Calculated properties

CaInAsO (P63mc) / HSE06 hybrid DFT / volume: 21.4 Å³ per atom
Zn2SnSe4 (I-4) / DD-RSH-CAM / computed band gap: 2.05 eV